Computed values

* otherwise clean Al0.5Ga0.5N(10-10), reaction CH3* + H* → CH4(g) (recombinative desorption) at two bonded surface atoms (Ga-CH3 and N-H), 1.27 nm² cell: ωB97M-V//r2SCAN+rVV10 (remark: r2SCAN+rVV10 missed its lab check on barriers; one random arrangement of the alloy) reaction barrier 2.57 eV, reverse barrier from the adsorbed products 1.15 eV
* bixbyite In₂O₃(111) with a bridging hydroxyl coverage of 3.4 OH/nm², reaction O-H* + InBr3 → O-InBr2* + HBr (first ligand exchange), slab model with a 1.78 nm² lateral cell: r2SCAN+rVV10 (remark: this method missed its lab check on barriers; the saddle may be that of another motion) transition-state energy relative to the adsorbed state 2.05 eV, E_TS relative to separated reactants -0.61 eV, reverse barrier from an intermediate 0.35 eV, overall kinetic barrier for reaction and desorption (largest cumulative climb between any state and a later one) 2.36 eV
* bare Si(100)-p(2×2) with buckled dimers, reaction SiH(NMe2)3 → SiH(NMe2)2* + NMe2* (dissociative adsorption), simulation box cross-sectional area: 1.18 nm2: rev-vdW-DF2//r2SCAN+rVV10 (remark: r2SCAN+rVV10 missed its lab check on barriers) transition-state energy above the adsorbed reactants 0.46 eV, TS energy relative to isolated reactants -1.58 eV
* hydroxylated monoclinic HfO2(-111), with 2.3 terminal OH and 2.3 bridging OH per nm², reaction O-H* + Si2H6 → O-SiH3* + SiH4 (first ligand exchange), 1.31 nm² cell: rev-vdW-DF2//r2SCAN+rVV10 (remark: r2SCAN+rVV10 missed its lab check on barriers) transition-state energy above the adsorbed reactants 0.77 eV, TS energy relative to isolated reactants 0.13 eV, reverse barrier from the adsorbed products 1.60 eV, overall kinetic barrier (largest E_later − E_earlier over all pairs of states, counting desorption) 0.77 eV
* β-Si₃N₄(0001) functionalized with 6.0 NH₂ and 6.0 NH per square nanometer, reaction N-Zr(C5H5)(NH2)2* + NH3 → N-Zr(NH2)3* + CpH (co-reactant's ligand exchange; following N-H* + ZrCp(NMe2)3 → N-Zr(C5H5)(NMe2)2* + HNMe2 and then N-Zr(C5H5)(NMe2)2* + NH3 → N-Zr(C5H5)(NH2)(NMe2)* + HNMe2 and then N-Zr(C5H5)(NH2)(NMe2)* + NH3 → N-Zr(C5H5)(NH2)2* + HNMe2; the grafted Zr is bonded to one NH of the surface), simulation box cross-sectional area: 1.50 nm2: HSE06-D3(BJ)//r2SCAN+rVV10 (remark: r2SCAN+rVV10 missed its lab check on barriers; a higher saddle may lie on the way) transition-state energy above the adsorbed reactants 2.07 eV, TS energy relative to isolated reactants 1.40 eV, reverse barrier from the adsorbed products 0.56 eV
* hydroxylated monoclinic ZrO₂(1̄11) surface with a bridging OH density of 4.5 nm⁻², reaction O-H* + O-ZrBr3* → (O)2ZrBr2* + HBr (later ligand exchange; following O-H* + ZrBr4 → O-ZrBr3* + HBr; the grafted Zr is bonded to two O and one OH of the surface), slab model with a 1.33 nm² lateral cell: ωB97M-V//r2SCAN+rVV10 (remark: r2SCAN+rVV10 missed its lab check on barriers; may be largely strain; the saddle may be that of another motion) transition-state energy relative to an intermediate 2.16 eV, reverse barrier from an intermediate 1.64 eV, overall kinetic barrier for reaction and desorption (largest cumulative climb between any state and a later one) 2.59 eV
* TiN(111) capped by a complete NH layer occupying the next N layer's sites, reaction N-H* + ZnEt2 → N-ZnEt* + C2H6 (first ligand exchange), slab model with a 0.93 nm² lateral cell: r2SCAN+rVV10 (remark: this method missed its lab check on barriers) transition-state energy relative to the adsorbed state 0.63 eV, E_TS relative to separated reactants 0.03 eV, reverse barrier from the adsorbed products 1.85 eV, overall kinetic barrier for reaction and desorption (largest cumulative climb between any state and a later one) 0.63 eV
* hydroxylated hexagonal La2O3(0001), with 10.0 OH per nm², reaction O-H* + O-La(OH)2* → (O)2La(OH)* + H2O (condensation; following O-H* + LaCp3 → O-La(C5H5)2* + CpH and then O-La(C5H5)2* + H2O → O-La(C5H5)(OH)* + CpH and then O-La(C5H5)(OH)* + H2O → O-La(OH)2* + CpH; the grafted La is bonded to one O and two OH of the surface), 1.20 nm² cell: RPBE//r2SCAN+rVV10 (remark: not checked against measurements) reaction barrier 0.48 eV, reverse barrier from the adsorbed products -0.04 eV, overall kinetic barrier for reaction and desorption (largest cumulative climb between any state and a later one) 0.96 eV
* α-cristobalite SiO₂(101) surface with a single-silanol density of 4.9 nm⁻², reaction O-Si(nPr)(OMe)2* + H2O + H2O → O-Si(nPr)(OH)(OMe)* + MeOH + H2O (co-reactant's ligand exchange; following O-H* + Si(nPr)(OMe)3 → O-Si(nPr)(OMe)2* + MeOH; the grafted Si is bonded to one O of the surface), slab model with a 1.63 nm² lateral cell: ωB97M-V//r2SCAN+rVV10 (remark: r2SCAN+rVV10 missed its lab check on barriers) E_act, greatest rise from an energy minimum to a first-order saddle point 1.35 eV, E_TS relative to separated reactants 0.23 eV, activation energy of the reverse step, largest rise from a minimum to a saddle 1.15 eV
* LiF (100), ligand transfer F* + In(CH3)3 → CH3* + InF(CH3)2, which hands CH3 to a top Li atom (originally bonded to 5 F), periodic surface cell, 1.18 nm² in area: r2SCAN+rVV10 (remark: this method missed its lab check on barriers; no saddle was found; the ligand ends on another atom) ΔE‡ relative to the adsorbed state 3.06 eV
* H-terminated Ge(110) except at the reaction site, reaction SiCl3* + H* → SiCl2* + HCl(g) (elimination from an adsorbed fragment; the group's Cl leaves with the other site's H) at two bonded surface atoms (Ge-SiCl3 and Ge-H), slab model with a 1.36 nm² lateral cell: HSE06-D3(BJ)//r2SCAN+rVV10 (remark: not checked against measurements; a state with two lone dangling bonds may have a lower, spin-polarized form) reaction barrier 2.54 eV, overall kinetic barrier for reaction and desorption (largest cumulative climb between any state and a later one) 2.54 eV
* hydroxylated wurtzite ZnO(0001) with 5.6×10¹⁴ cm⁻² bridging OH groups, reaction OH* + MeOH → OMe* + H2O (surface group's replacement), slab model with a 1.08 nm² lateral cell: ωB97M-V//r2SCAN+rVV10 (remark: not checked against measurements; a barrierless path may exist; the polar slab has an unscreened field; the product isn't quite the equation's; the saddle may be that of another motion) transition-state energy relative to the adsorbed state 0.05 eV, E_TS relative to separated reactants -0.89 eV, reverse barrier from the adsorbed products 0.23 eV, overall kinetic barrier for reaction and desorption (largest cumulative climb between any state and a later one) 1.27 eV
* glassy MgSiO₃, reaction Si-O + HBr → Si-Br + H-O of one molecule with one Si-O bond, bond with min. E_TS among those tested: rev-vdW-DF2 on r2SCAN+rVV10 geometries (remark: barely checked against measurements; a learned potential made the glass; probably about 0.2 eV too low, to judge by coupled cluster on molecules; the search is unsure in glasses with a metal; the molecule may have easier ways to react; a higher saddle may lie on the way; includes the molecule's move from another atom, where it may react more easily) energy barrier relative to the most stable pre-reaction complex at the bond 0.04 eV
* unpassivated clean GaSb(110) surface, reaction SiH4(g) → SiH3* + H* (dissociative adsorption; SiH3 goes to the Ga atom and H to the Sb atom) at two bonded surface atoms (bare Ga and bare Sb), slab model with a 1.58 nm² lateral cell: ωB97M-V//r2SCAN+rVV10 (remark: r2SCAN+rVV10 missed its lab check on barriers) transition-state energy relative to the adsorbed state 1.47 eV, E_TS relative to separated reactants 1.09 eV, energy barrier of the reverse step 0.92 eV, energetic span of the reaction path (largest rise from any state to a later one) 1.47 eV
* hydroxylated MgO(111) with 13.1 μ-OH per nm², etch step *Mg + *OH + HCl(g) + H2O(g) → *Mg-Cl + H2O(g) + H2O(g) (HCl turning OH into H2O, with H2O as the proton's relay), simulation box with 0.91 nm² in-plane area: rev-vdW-DF2//r2SCAN+rVV10 (remark: not checked against measurements; a higher saddle may lie on the way; a lower path may exist; the saddle covers only a later part of the step; the saddle may be that of another motion) E_act (from an intermediate) 0.82 eV, TS energy relative to isolated reactants -0.89 eV, overall barrier height (greatest energy of any state above any preceding one, desorption steps included) 1.37 eV
* bare Ru(10-10), etch step HF(g) → F (on 1 Ru) + H (on 3 Ru) (HF breaking its H-F bond), 0.92 nm² cell: rev-vdW-DF2//r2SCAN+rVV10 (remark: not checked against measurements; its electronic state is in doubt; r2SCAN+rVV10's magnetism here may be an artefact) ΔE‡ relative to the adsorbed state 0.26 eV, transition state energy with respect to the separated reactants -0.09 eV, E_b,rev 0.90 eV
* hydroxylated α-Al2O3(0001), with 15.3 bridging OH per nm², reaction O-H* + Cu(hfac)2 → O-Cu(hfac)* + Hhfac (first ligand exchange), 1.37 nm² cell: HSE06-D3(BJ)//r2SCAN+rVV10 (remark: r2SCAN+rVV10 missed its lab check on barriers; crowded by its periodic images) transition-state energy relative to the adsorbed state 1.22 eV, E_TS relative to separated reactants -0.72 eV, reverse barrier from the adsorbed products 0.11 eV
* rutile TiO₂ (110) with no adsorbates, reaction AlMe3 → AlMe2* + Me* (dissociative adsorption), slab model with a 1.15 nm² lateral cell: rev-vdW-DF2//r2SCAN+rVV10 (remark: r2SCAN+rVV10 missed its lab check on barriers; a barrierless path may exist; sensitive to the slab's thickness) transition-state energy relative to the adsorbed state 0.14 eV, E_TS relative to separated reactants -1.12 eV
* glassy La₂Si₂O₇, reaction Si-O + HF → Si-F + H-O of one molecule with one Si-O bond, local geometry of one site picked for a low-energy final state: 1.64 Å bond from the attacked Si (4 O ligands) to the leaving O (bound to 1 Si and 2 La, angles to the bond 96° and 108°): rev-vdW-DF2 on r2SCAN+rVV10 geometries (remark: barely checked against measurements; a learned potential made the glass; other bonds change too; probably about 0.2 eV too low, to judge by coupled cluster on molecules; the search is unsure in glasses with a metal; the highest of 2 saddles; includes the molecule's move from another atom, where it may react more easily; a higher saddle may lie on the way) energy barrier relative to the most stable pre-reaction complex at the bond 0.95 eV
* LaF₃ (0001), ligand transfer F* + GeCl4 → Cl* + GeFCl3, which hands Cl to a top La atom (originally bonded to 9 F), periodic surface cell, 1.33 nm² in area: HSE06-D3(BJ)//r2SCAN+rVV10 (remark: r2SCAN+rVV10 missed its lab check on barriers; other bonds change too; the saddle may be that of another motion) forward activation energy, relative to the initial state (IS) 0.54 eV, transition state energy with respect to the separated reactants -0.23 eV, reverse barrier from an intermediate 0.87 eV, overall barrier height with desorption, max(E_j − E_i) for state j after state i 0.97 eV
* β-ZrF4(-111), ligand transfer F* + SOCl2 → Cl* + SOFCl, which hands Cl to a top Zr atom (originally bonded to 6 F), 1.80 nm² cell: rev-vdW-DF2//r2SCAN+rVV10 (remark: r2SCAN+rVV10 missed its lab check on barriers; the barrier may be largely the molecule's release from another site) ΔE‡ relative to the adsorbed state 1.31 eV, transition state energy with respect to the separated reactants 0.81 eV, reverse barrier from the adsorbed products -0.03 eV
* otherwise clean GaN(10-10), reaction CH3* + H* → CH4(g) (recombinative desorption) at two bonded surface atoms (B-CH3 and N-H), 1.32 nm² cell: rev-vdW-DF2//r2SCAN+rVV10 (remark: r2SCAN+rVV10 missed its lab check on barriers) reaction barrier 2.08 eV, reverse barrier from the adsorbed products 1.84 eV
* Si(001) 2×1 surface without co-adsorbates, reaction I* + H* → HI(g) (recombinative desorption) at facing atoms of two dimer rows (Si-I and Ge-H), slab model with a 2.36 nm² lateral cell: rev-vdW-DF2//r2SCAN+rVV10 (remark: r2SCAN+rVV10 missed its lab check on barriers; a state with two lone dangling bonds may have a lower, spin-polarized form; no saddle was found) reaction barrier 1.88 eV
* Cl-covered Ge(001)-2×1, reaction GeH4(g) + Cl* → GeH3* + HCl(g) (exchange with a surface group; the two bonds swap partners) at a surface Sn atom next to Ge, 2.56 nm² cell: rev-vdW-DF2//r2SCAN+rVV10 (remark: not checked against measurements) transition-state energy relative to the adsorbed state 1.33 eV, E_TS relative to separated reactants 1.20 eV, reverse barrier from the adsorbed products 1.26 eV, overall kinetic barrier for reaction and desorption (largest cumulative climb between any state and a later one) 1.33 eV
* α-AlF₃(011̄2), five-coordinated site, ligand transfer F* + SiCl4 → Cl* + SiFCl3, which hands Cl to a top Al atom (originally bonded to 5 F; already with 1 Cl in place of as many F), periodic surface cell, 1.92 nm² in area: ωB97M-V//r2SCAN+rVV10 (remark: r2SCAN+rVV10 missed its lab check on barriers; other bonds change too; the barrier may be largely the molecule's release from another site) ΔE‡ relative to the adsorbed state 0.47 eV, transition state energy with respect to the separated reactants -0.22 eV, reverse barrier from the adsorbed products 0.16 eV
* borophosphosilicate glass with a 3:2:14 molar ratio of boron to phosphorus to silicon (model composition Si₂₈B₆P₄O₇₅), reaction P=O + H2 → P(H)-OH of one molecule with one P=O bond, bond with min. E_TS among those tested: rev-vdW-DF2 on r2SCAN+rVV10 geometries (remark: barely checked against measurements; the glass is a bond-switching model; probably about 0.2 eV too low, to judge by coupled cluster on molecules) energy barrier relative to the most stable pre-reaction complex at the bond 1.12 eV
* otherwise bare InN(101̄0), reaction CH3* + H* → CH4(g) (recombinative desorption) at two top atoms that face each other across a trough (In-CH3 and N-H), slab model with a 1.61 nm² lateral cell: RPBE//r2SCAN+rVV10 (remark: r2SCAN+rVV10 missed its lab check on barriers) reaction barrier 1.66 eV, reverse barrier from the adsorbed products 0.83 eV
* SrTiO₃(001) (tetragonal phase, TiO₂ termination, no adsorbates), etch step PF3(g) → F (on 1 Ti) + PF2 (on 1 O and 1 Ti) (PF3 breaking its P-F bond), periodic surface cell, 1.21 nm² in area: RPBE//r2SCAN+rVV10 (remark: not checked against measurements) ΔE‡ relative to the adsorbed state 0.13 eV, transition state energy with respect to the separated reactants 0.41 eV, E_b,rev 1.47 eV, effective barrier, defined as the largest rise from any state to a later state 0.41 eV
* otherwise bare AlSb(110), reaction CH3* + H* → CH4(g) (recombinative desorption) at two top atoms that face each other across a trough (Al-CH3 and Sb-H), slab model with a 1.61 nm² lateral cell: rev-vdW-DF2//r2SCAN+rVV10 (remark: r2SCAN+rVV10 missed its lab check on barriers) reaction barrier 0.99 eV, reverse barrier from the adsorbed products 1.70 eV
* unpassivated W(110) surface, reaction AlMe* → Al* + Me* (further dissociation; following AlMe3 → AlMe2* + Me* and then AlMe2* → AlMe* + Me*; the grafted Al is bonded to four W of the surface), slab model with a 1.13 nm² lateral cell: r2SCAN+rVV10 (remark: not checked against measurements) reaction barrier 0.72 eV, energy barrier of the reverse step 0.08 eV
* (2×2) reconstruction of clean GaAs(111)B, reaction Zn(C2H5)2(g) → ZnC2H5* + C2H5* (dissociative adsorption) at two atoms of one trimer (bare As and bare As), slab model with a 1.66 nm² lateral cell: RPBE//r2SCAN+rVV10 (remark: r2SCAN+rVV10 missed its lab check on barriers) transition-state energy relative to the adsorbed state 1.03 eV, E_TS relative to separated reactants 1.54 eV, energy barrier of the reverse step 1.50 eV, energetic span of the reaction path (largest rise from any state to a later one) 1.54 eV
* hydroxylated β-Ga₂O₃ substrate, (010) face, OH site density 5.8 nm^-2 (terminal) and 5.8 nm^-2 (bridging), reaction O-H* + WF6 → O-WF5* + HF (first ligand exchange), slab model with a 1.37 nm² lateral cell: HSE06-D3(BJ)//r2SCAN+rVV10 (remark: r2SCAN+rVV10 missed its lab check on barriers; a higher saddle may lie on the way; a lower path may exist; a more strongly bound state lies off this path) transition-state energy relative to the adsorbed state 0.58 eV